Computed values

| Compound | Case | Functional | Remark | Result |
|---|---|---|---|---|
| Ru(PF<sub>2</sub>)<sub>2</sub>(PF<sub>3</sub>)/Ru(0001) | - | rev-vdW-DF2 | this method missed its lab check; a ligand is bound by another atom than usual | formation energy (reference phases: Ru(s), HF(g), PH<sub>3</sub>(g), H<sub>2</sub>(g)) -7.75 eV |
| interstitial O in amorphous In-Ga-Zn oxide (In:Ga:Zn = 1:4:1) | at a site where it rests at charge 0 as a peroxide ion, with O bonded to Ga at 1.92 Å, Ga at 1.95 Å, and O bonded to Zn at 2.07 Å, In at 2.25 Å, Fermi level at the conduction band minimum, against ½O2 | r2SCAN | a learned potential made the glass; not checked against measurements, and a related check on crystals missed; one site in one model | E<sub>form</sub>, charge state 0 0.49 eV; E<sub>form</sub>, charge state -2 -1.88 eV |
| CCHCHCC adsorbed on Rh(211) | - | RPBE//rev-vdW-DF2 | the same calculation in rev-vdW-DF2 missed its lab check | reaction energy of formation from gaseous CH<sub>4</sub> and gaseous H<sub>2</sub> 6.84 eV |
| CH<sub>3</sub>CHC* on Si-terminated TiSi(210) (cell axes b < c < a) | - | rev-vdW-DF2 | this method missed its lab check | reaction energy of formation from gaseous CH<sub>4</sub> and gaseous H<sub>2</sub> 2.68 eV |
| AlH(CH<sub>3</sub>)(ads) on Al<sub>3</sub>Ta(110) with Al termination | - | rev-vdW-DF2 | this method missed its lab check | formation energy referenced to solid aluminum and CH<sub>4</sub> gas 0.04 eV |
| self-trapped-hole peroxide state (q = +2) in amorphous InGaZnO<sub>4</sub> quenched at 3 K/ps | on atoms within a few Å of an O site at the top of the valence band, originally bonded to Ga at 1.84 Å, Ga at 1.90 Å, Zn at 1.97 Å, In at 2.22 Å, Fermi level at the conduction band minimum, against the perfect film | HISS | a learned potential made the glass; not checked against measurements, and a related check on crystals missed; one site in one model | E<sub>form</sub>, charge state +2 4.48 eV |
| OH/W(110) | - | RPBE//rev-vdW-DF2 | the same calculation in rev-vdW-DF2 missed its lab check | reaction energy of formation from gaseous H<sub>2</sub>O and gaseous H<sub>2</sub> -0.78 eV |
| interstitial hydrogen close to the interface of Al<sub>2</sub>O<sub>3</sub> with the (0001) face of 4H-SiC | 5.2 Å into the 4H-SiC from interface 1, the Si face, (0001), of 4H-SiC against Al2O3, bonded to 1 C + 1 Si at charge +1, bonded to 4 Si at charge -1, Fermi level at the VBM of 4H-SiC, against H2 molecules | HSE06 | one site in one model; not checked against measurements | E<sub>form</sub>(q = +1) 0.61 eV; E<sub>form</sub>(q = 0) 3.08 eV; E<sub>form</sub>(q = -1) 4.20 eV |
| interstitial O in amorphous In-Ga-Zn oxide (In:Ga:Zn = 1:1:4) | at a site where it rests at charge 0 as a peroxide ion, with O bonded to Zn at 2.00 Å, In at 2.23 Å, and O bonded to Zn at 1.97 Å, Zn at 1.98 Å, Fermi level at the conduction band minimum, against ½O2 | HSE06 (relaxed in HSE06) | a learned potential made the glass; not checked against measurements, and a related check on crystals missed; one site in one model; includes a lasting rearrangement of the glass | E<sub>form</sub>, charge state -2 -1.30 eV |
| EtCp adsorbed on Mo(110) | - | r2SCAN+rVV10//rev-vdW-DF2 | the same calculation in rev-vdW-DF2 missed its lab check | reaction energy of formation from gaseous CH<sub>4</sub> and gaseous H<sub>2</sub> 5.20 eV |
| F on O's site in amorphous In-Ga-Zn oxide (In:Ga:Zn = 3:1:2) | at an O site originally bonded to Ga at 1.80 Å, In at 2.07 Å, In at 2.24 Å, Fermi level at the conduction band minimum, against ½F2 and ½O2 | HSE06 | a learned potential made the glass; not checked against measurements; one site in one model | E<sub>form</sub>, charge state +1 -1.24 eV |
| SiH<sub>3</sub> adsorbed on Si-terminated C54 TiSi<sub>2</sub>(111) with 17.6 × 10¹⁴ atoms/cm² of predeposited Si | A = 1.36 nm² | RPBE//rev-vdW-DF2 | the same calculation in rev-vdW-DF2 missed its lab check on clean surfaces; the surface itself rearranges; the layer rearranges into a lower form than its reference; the layer has a lower arrangement that the search missed; the search may have missed a lower arrangement of the layer | reaction energy of formation from gaseous SiH<sub>4</sub> and gaseous H<sub>2</sub> -0.60 eV; change in adsorption energy relative to the clean surface (positive = weaker binding) -0.62 eV |
| SiClF<sub>2</sub>(ads) on CoSi<sub>2</sub>(111) with Si termination | - | rev-vdW-DF2 | this method missed its lab check | formation energy with HF(g), SiH<sub>4</sub>(g), HCl(g) and H<sub>2</sub>(g) as reference species -4.29 eV |
| cyclo[CH2CH2CH2CHCHCH] adsorbed on Ir(111) | - | optB88-vdW//rev-vdW-DF2 | the same calculation in rev-vdW-DF2 missed its lab check | reaction energy of formation from gaseous CH<sub>4</sub> and gaseous H<sub>2</sub> 3.86 eV |
| cobalt–CH<sub>3</sub>N(CH<sub>2</sub>)CH<sub>2</sub>CH<sub>2</sub>N(CH<sub>3</sub>)CH<sub>3</sub> fragment on the Co/Si-terminated CoSi(100) surface | - | optB88-vdW//rev-vdW-DF2 | the same calculation in rev-vdW-DF2 missed its lab check | formation energy (reference phases: Co(s), CH<sub>4</sub>(g), NH<sub>3</sub>(g), H<sub>2</sub>(g)) 4.43 eV |
| cyclo[CCHCH2CH2CHCH] adsorbed on Co(0001) | - | optB88-vdW//rev-vdW-DF2 | the same calculation in rev-vdW-DF2 missed its lab check | reaction energy of formation from gaseous CH<sub>4</sub> and gaseous H<sub>2</sub> 5.62 eV |